Calculated properties

r2SCAN gives diffusion of the interstitial F along the Σ3 (112)[1-10] symmetric tilt grain boundary in CsCl-type RhAl (remark: not checked against measurements) a defect formation energy at the boundary minus that of the same defect in bulk RhAl of -1.49 eV.